Calculated properties

We ran DFT-PBEsol on trigonal Mg₂SnSe₂Te [P3m1, #156] (under 1.5 GPa pressure) and found that its calculated band gap Eg is 0.21 eV.
When defect chalcopyrite zinc indium telluride (under 3 GPa pressure) is calculated with DFT-PBEsol, the lattice parameter a is 5.951 Å, the cell length c is 11.93 Å, the density ρ is 6.331 g/cm^3, the average nearest-neighbor distance is 2.652 Å, the shortest center-to-vertex distance in the Zn coordination polyhedron is 2.603 Å and the maximum distance from Zn to its first-shell neighbors is 2.603 Å. Experiment gives ZnIn2Te4 (defect chalcopyrite, I-4) at ambient pressure a = 6.122, c = 12.24 Å (298 K) and a density of 5.83 g/cm³.
When a free-standing 2D crystal of MoReS₂Se₂ (in-plane strain: -0.8%, biaxial) is calculated with DFT-PBEsol, the mean density of states in a window of roughly ±0.2 eV centred on EF is 0.495 states/eV per atom.
We ran DFT-PBE on orthorhombic BiSbS₃ [Pmc2₁, #26] (remark: doubtful) and found that its direction-averaged hole mass mh (harmonic mean) is 0.647 m_e.